DFT results

Task: estimate the r2SCAN+rVV10 result for triclinic C10H10ClFN2OS (P-1, no. 2).
Answer: nearest-neighbour bond length d(C–S) 1.67 Å and nearest-neighbour bond length d(C–Cl) 1.81 Å

Q: What does r2SCAN+rVV10 give for triclinic C8H8N2O3 (P-1, no. 2)?
A: The nearest-neighbour bond length d(H–O) is 0.98 Å, the nearest-neighbour bond length d(H–N) is 1.04 Å, the nearest-neighbour bond length d(C–H) is 1.08 Å, the nearest-neighbour bond length d(C–O) is 1.25 Å and the nearest-neighbour bond length d(C–N) is 1.33 Å.